Computed values

crystal & symmetry & system & functional & remark & result \\
\hline
aqueous conversion of [CoF4(OH)(H2O)]²⁻ (octahedral, singlet) to [CoF4(OH)]²⁻ (trigonal bipyramidal, quintet) & - & liquid water as the balancing species & ωB97M-V/SMD//B3LYP-D4 with no outer waters & not checked against measurements & ΔG°(25 °C) -21.9 kJ mol⁻¹ \\
wurtzite GaN & P6$_3$mc & Cd-for-Ga substitution, most stable geometry for each charge state & DD-r²SCAN & not checked against measurements & lowest eigenvalue of the elastic dipole tensor in charge state -1, with the Fermi level at the VBM (positive for lattice expansion) 10.4 eV; elastic dipole tensor, middle principal component, q = -1, E$_F$ at VBM, positive if the defect expands the lattice 10.4 eV; largest elastic dipole eigenvalue at charge -1, Fermi energy at the valence-band maximum (positive if the lattice expands) 12.9 eV \\
Al3Li & Pm-3m & interstitial Al & r2SCAN meta-GGA & not checked against measurements; its lowest form is Al on Li's site plus Li interstitial; an unusually small prefactor, for which the harmonic approximation is untested & harmonic transition state theory (hTST) attempt frequency 0.086 THz \\
bare Mo(110) versus amorphous Si3N4 with 4.3 NH2 and 4.3 NH per nm² & - & initial uptake of bis(tert-butylimido)bis(dimethylamido)molybdenum after the inhibitor pyridine (100 Pa; a full layer wherever it stays), precursor at 10 Pa & transition-state theory on rev-vdW-DF2//r²SCAN+rVV10 (no better than guessing on published processes) & this method missed its lab check on sticking probabilities; first steps on ideal surfaces, not a film's selectivity; one patch of a glass that a learned potential made; the slab has a lower form; this approach missed its lab check on selectivity; uptake on Mo(110) may be too low & log10 of the uptake rate ratio of Mo(110) to Si$_3$N$_4$ at 150 °C -50.2; log10 of the uptake rate ratio of Mo(110) to Si$_3$N$_4$ at 250 °C -41.0; log10 of the uptake rate ratio of Mo(110) to Si$_3$N$_4$ at 350 °C -34.8 \\
amorphous InGaZnO4 of low density (4.75 g/cm³) & - & H atom (of a hydroxyl; nearest O at 0.965 and 2.81 Å; its O has Zn at 1.90 Å (which has 4 O), In at 2.42 Å (5 O)) at interstitial H (charge -1; as a hydroxyl; nearest metals Zn at 2.5 Å, In at 2.9 Å, Ga at 3.3 Å, Ga at 3.4 Å and Zn at 3.6 Å) & LAK on r²SCAN geometries & such values missed their lab check, which had only other elements; a learned potential made the glass; it may ionize in a larger cell; metals trap two of the electrons, and in HSE06 such forms are almost never as stable as charge +1 & quadrupolar coupling C_Q(²H) 0.310 MHz; asymmetry parameter of the nuclear quadrupole interaction 0.04 \\
gas-phase dissociation EtCOMe → CH3CO + C2H5 & - & parent molecule: 2-butanone & ωB97M-V//ωB97X-D3(BJ) & not checked against measurements & energy required to break the bond at T = 0 K 3.52 eV \\
Ni(CH2CHCH)Cp adsorbed on Ni(111) & - & - & rev-vdW-DF2 & - & shortest adsorbate-surface Ni-Ni bond length 2.36 Å; shortest C–Ni bond length between adsorbate and surface 1.99 Å; maximum Ni-C bond length within the adsorbate 2.15 Å; largest C-C bond length inside the adsorbate 1.46 Å \\
(100) AgCl & - & top Ag atom (originally bonded to 4 Cl) carrying 1 NMe2 (the surface has 1 Cl fewer), simulation cell with a 1.81 nm² cross-section parallel to the surface & r²SCAN+rVV10 & includes a rearrangement of the surface; the whole slab distorted, so it may not be the real surface & Bader charge of the Ag atom 0.48 e; combined Bader charge of the ligands -0.35 e; outward displacement Δz of the silver atom -0.27 Å; d$_{min}$(Ag–surface) 2.42 Å; no. of Ag-surface bonds left 1 \\
Lu-doped zinc-blende GaN (25% of cations replaced) & - & fully relaxed, single Ga$_{36}$Lu$_{12}$N$_{48}$ SQS & DFT-LDA & not checked against measurements & lattice parameter a 4.600 Å \\
O atom transfer from adsorbed MoO$_2$Cl to the Si-terminated Mo$_5$Si$_3$(110) surface, leaving MoOCl* & - & - & harmonic transition-state theory on optB88-vdW//rev-vdW-DF2 & the same calculation in rev-vdW-DF2 missed its lab check on barriers; the saddle has no imaginary mode on a rigid slab & log10 k$_f$(200 °C) in s⁻¹ 10.1; log10 k$_f$(300 °C) in s⁻¹ 10.8; log10 k$_f$(400 °C) in s⁻¹ 11.2; log10 of the reverse rate constant in s⁻¹ at 300 °C, per site at unit coverages 7.5 \\
chlorine-passivated silicon (001) surface with 2×1 periodicity & - & reaction GeH4(g) + Cl* → GeH3* + HCl(g) (exchange with a surface group; the two bonds swap partners) at a surface Ge atom next to Si, cell cross-section 2.36 nm² parallel to the surface & r²SCAN+rVV10 & not checked against measurements & ΔE‡ (from the adsorbed state) 1.51 eV; TS energy vs. separated reactants 1.37 eV; reverse barrier from the adsorbed products 1.16 eV \\
vanadium on Zr's site in free-standing monolayer 1T-ZrSe2 & - & - & r²SCAN+rVV10+SOC & a shallow level, mostly set by the cell's size; depends on the cell's size; such values missed their lab check & (0/−) level relative to the valence band maximum 0.06 eV; (0/−) level's depth below the conduction band minimum 0.63 eV; (0/-1) charge transition level relative to the vacuum level -5.78 eV \\
bond-breaking step that turns adsorbed TiI₃ into adsorbed TiI₂ plus iodine adatom on Si/Ti-terminated Ti₅Si₃(0001) & - & - & harmonic transition-state theory on r²SCAN+rVV10//rev-vdW-DF2 & the same calculation in rev-vdW-DF2 missed its lab check on barriers; run without spin, with rev-vdW-DF2's change with spin added; the saddle is mainly another motion than the bond's breaking & log10 k$_f$(200 °C) in s⁻¹ 11.8; log10 k$_f$(300 °C) in s⁻¹ 11.9; log10 k$_f$(400 °C) in s⁻¹ 11.9 \\
solid Ga(PEt3)Cl3 & - & molecular crystal, space group P21/c, Z = 4 in the primitive cell & rev-vdW-DF2 & - & average gallium–chlorine bond length 2.207 Å; average gallium–phosphorus bond length 2.360 Å; closest intermolecular Cl···H contact 2.66 Å; smallest intermolecular C–C separation 3.41 Å; closest intermolecular C···H contact 2.85 Å; closest intermolecular Ga···C contact 4.29 Å \\
[AsO$_2$(OH)$_2$]⁻ anion in water & - & singlet with a tetrahedral ligand arrangement & ωB97M-V/SMD//B3LYP-D4 with no outer waters & - & min. WBI(As=O) 1.11; highest As–oxo Wiberg bond order 1.12; WBI of the As–O(hydroxide) bond 0.69 \\
monoclinic CuAl & C2/m & Cu vacancy, β = 125° & RPBE + transition-state theory with r²SCAN vibrations & the same calculation in r2SCAN missed its lab check on diffusion in compounds; the path runs obliquely to this direction & log10 of the defect diffusion coefficient along the c axis in cm²/s at 300 °C -11.1 \\
surface formed by adsorbing HBr on bare InP(110) at an areal density of 2.0 nm⁻² & - & removal of one surface atom as InBr3(g), simulation cell with a 1.47 nm² cross-section parallel to the surface & r²SCAN+rVV10 & not checked against measurements; an upper bound & minimum removal energy over the sites sampled, any ligands coming from the surface 3.92 eV \\
monoclinic (P21/c) Hf0.5Zr0.5O2 with Y on 6.25% of the cation sites and compensating vacancies on 1.56% of the O sites & - & clamped to the polar phase's (001) plane at -2% biaxial strain, in its own lowest orientation, one quasi-random Hf15Zr15Y2O63 cell & r²SCAN+rVV10 & - & ECN(O) 3.4; mean O bond length 2.117 Å \\
aqueous Si(NH$_2$)$_3$-NHSi(CH$_3$)$_3$ + F⁻ reaction (Si–N cleavage, SiCN cluster model) & - & explicit solvation by 3 further H2O, 1 mol dm⁻³ etchant, by an associative mechanism & r²SCAN-D4/SMD//B3LYP-D4 & this method missed its lab check; ωB97M-V's Si-N barriers are far below those from measured etch rates & effective activation Gibbs energy at 25 °C (maximum rise above the lowest preceding minimum, reactants included) 71.0 kJ mol⁻¹; decadic logarithm of the Eyring–Polanyi rate per bond in s⁻¹ at 25 °C with etchant at 1 mol dm⁻³ 0.4 \\
GaN (wurtzite), Gd content 16.7% of cation sites & - & (0001) layer biaxially strained by -2%, one Ga$_{40}$Gd$_8$N$_{48}$ quasirandom cell, no configurational averaging & DFT (PBEsol) & the same calculation in r2SCAN+rVV10 missed its lab check & ε∞ (E ⊥ c) 6.31; ε$_∞$ parallel to c 6.54 \\
free-standing monolayer WSe2 (2H) under 2% biaxial tension & - & - & r²SCAN+rVV10+SOC & such values missed their lab check & vacuum-referenced valence band maximum -5.17 eV \\
isolated Sn atom on substrate-free 1H-NbS$_2$ single layer with a through-thickness S divacancy, one S atom missing from each face at the same lateral site & - & - & rev-vdW-DF2 & the same calculation in r2SCAN+rVV10 missed its lab check & E$_{TS}$ (through-sheet penetration, free atom = 0) -1.99 eV; transition-state energy for passing through the sheet, relative to bulk Sn 1.30 eV; relative energy of the pass-through transition state (zero: adatom on pristine sheet) 2.26 eV \\
prereactive complex in the gas-phase abstraction reaction of H atoms with Ga(C$_2$H$_5$)$_3$ forming Ga(CH$_3$CH)(C$_2$H$_5$)$_2$ and H$_2$ & - & 2S+1 = 2 & r²SCAN-D4//ωB97X-D3(BJ) & not checked against measurements & enthalpy at 298 K with respect to the infinitely separated reactants -93.8 kJ mol⁻¹ \\
gaseous Si(OtBu) & - & name: (tert-butoxo)silicon & ωB97M-V//ωB97X-D3(BJ) & - & Si 3p contribution to the orbital occupied by the extra electron at the optimized anion geometry 88 %; O 2p contribution to the orbital occupied by the extra electron at the optimized anion geometry 8 %; RMS radius of the excess-electron orbital in the relaxed anion 2.2 Å \\
amorphous In-Ga-Zn oxide (In:Ga:Zn = 2:3:1) & - & In atom (bonded to 5 O; 3.75 Å from the defect) at an O vacancy holding one H (charge -1; as H on metal; the missing O was bonded to 1 In and 2 Ga; nearest metals Ga at 2.0 Å, In at 2.1 Å, Ga at 2.2 Å, Ga at 2.6 Å and Ga at 3.4 Å) & r2SCAN meta-GGA & such values missed their lab check, which had only other elements; a learned potential made the glass; it may ionize in a larger cell; metals trap two of the electrons, and in HSE06 such forms are almost never as stable as charge +1 & ¹¹⁵In NQCC (C_Q) 233 MHz; asymmetry parameter of the nuclear quadrupole interaction 0.44 \\
the reaction HCOOH* + Cl* → HCOO* + HCl* on Rh(211) & - & - & r²SCAN+rVV10//rev-vdW-DF2 & the same calculation in rev-vdW-DF2 missed its lab check; freeing the products takes more than this barrier; the slab's lower magnetic state isn't used; a reactant or product has no intact minimum & activation barrier with respect to the separately adsorbed reactants 0.92 eV \\
gaseous AlMe(NHtBu)⁻ & - & anion of: (tert-butylamido)(methyl)aluminium & ωB97M-V//ωB97X-D3(BJ) & - & lowest-energy spin multiplicity 1 \\
cubic Mo & Im$\bar{3}$m & vacancy-trapped carbon, vacancy creation plus C insertion beside 5 Mo, CH$_4$ dissociating to supply C and give off H$_2$ & RPBE on rescaled r²SCAN geometries & not checked against measurements & energy of solution ΔE$_{sol}$ (ZPE not included) 3.98 eV; zero-point-corrected dissolution energy (zero-point term from r²SCAN) 3.43 eV \\
bare Cu(111) surface & - & MoCl5 adsorbed, cell footprint 0.88 nm² & r²SCAN+rVV10 & - & closest approach of the molecule's Mo to any surface Cu atom 2.61 Å; closest approach of the molecule's Cl to any surface Cu atom 2.32 Å; largest Mo-Cl bond stretch on adsorption 14 %; net Bader charge on the adsorbed molecule -1.17 e \\
the first transition state in the aqueous cleavage of the Si-O bond of Si(OH)3-OGe(OH)3 (a cluster model of SiGe's oxide) by acid hydrolysis with H3O⁺ & - & 3 further explicit waters, etchant at 1 mol/L, associative path; at this point: Si-O forms and H transfer & ωB97M-V/SMD//B3LYP-D4 & - & Si-O Wiberg bond order (bond to the leaving group) 0.49; intrinsic atomic orbital (IAO) charge on the Si center 1.89 e; IAO atomic charge on the departing O atom -0.85 e; Wiberg bond order (WBO) of the forming silicon–oxygen bond 0.32 \\
(10$\bar{1}$4) NiCl$_2$ & - & reaction Ni* + Cl* + Hdmae(g) → Ni(dmae)* + HCl(g) (dmae = 2-dimethylaminoethoxide) at a top Ni atom (originally bonded to 5 Cl), simulation cell with a 1.44 nm² cross-section parallel to the surface & ωB97M-V//r²SCAN+rVV10 & not checked against measurements & reaction energy for uptake of the ligand -0.83 eV \\
HCHO dissociation into CH$_2$ and O on RuAl(100) & - & - & non-spin-polarized r²SCAN+rVV10//rev-vdW-DF2 & the same calculation in rev-vdW-DF2 missed its lab check; these minima needn't be the lowest & E$_a$ (forward, from the last local minimum before the TS) 0.868 eV; reverse activation barrier from the local minimum immediately after the transition state 1.395 eV \\